Computed values

r2SCAN+rVV10 run on ZrMg2N2 [P-3m1] finished: ΔH_f = -1.24 eV/atom